the tetragonal TaNi2Al5 (100) surface in I4/mmm, tetragonal (9.8 Å thick layer) was studied in DFT (r2SCAN), where its surface formation energy equals 1.86 J/m2.

The (010) surface of MgAu3Zn4 in C2/m (7.3 Å film) was studied in BEEF-vdW (remark: doubtful: it includes the strain energy of another functional's geometry), where its surface formation energy equals 0.98 J/m2.

the tetragonal Zr5Te4 (101) surface in I4/m, tetragonal (14.3 Å thick layer) was studied in DFT (r2SCAN), where its average nearest-neighbour interatomic distance equals 2.900 angstrom, its film thickness (nucleus to nucleus) equals 13.22 angstrom and its minimum nearest-neighbour distance equals 2.769 angstrom.

Within DFT (PBEsol), aluminum-site manganese (MnAl) in Heusler TiCu2Al (on 1 of 8 sublattice sites) is found to have a lattice parameter a of 5.954 angstrom, an average nearest-neighbor distance at the 8-coordinate dopant site of 2.588 angstrom and a relative change in volume per atom of -0.162 %.

Aluminum-site indium (InAl) (site 5 of 7) in trigonal CuAl3 in P-3m1, trigonal (2.08% In doping) was studied in r²SCAN+SOC, where its average DOS within approximately ±0.4 eV of the Fermi level equals 0.341 states/eV per atom.

Within r²SCAN+D3(BJ), the neutral cadmium self-interstitial (Cd_i) in tetragonal MgCd5Te6 in P-4m2, tetragonal (24-site supercell, all Δμ = 0 relative to the elemental phases) (remark: doubtful) is found to have a formation enthalpy of 1.85 eV.

Within DFT (LDA), kappa-Co3AlC is found to have an average DOS within approximately ±0.4 eV of the Fermi level of 0.683 states/eV per atom.

Within MVS, neutral antisite molybdenum on the tungsten sublattice (MoW) (next to 3 As and 4 P) in monoclinic W2Mo2P5As3 in Cm, monoclinic (cell size N_atoms = 36) is found to have an average DOS within approximately ±0.4 eV of the Fermi level of 0.193 states/eV per atom.